Computed values

Ag diffusion along the Σ3 (112)[1-10] symmetric tilt grain boundary in fcc Rh by RPBE (remark: the same calculation in r2SCAN missed its lab check) => energy penalty for substitutional occupancy by Ag relative to its most stable state there 0.00 eV, energy of the Ag_Rh–V_Rh pair relative to the most stable Ag state there 1.05 eV, Ag interstitial(cy) energy relative to the Ag ground-state configuration there 2.48 eV
Ag diffusion along the Si-terminated 3C-SiC(111)/Cu(111) coincidence interface, matched at 13:9 surface cells, rotated by 13.9°, SiC strained by -1.4% and -1.4% by RPBE (remark: the same calculation in r2SCAN missed its lab check; an idealized interface) => energy penalty for substitutional occupancy by Ag relative to its most stable state there 0.00 eV, energy of the Ag_Cu–V_Cu pair relative to the most stable Ag state there 0.75 eV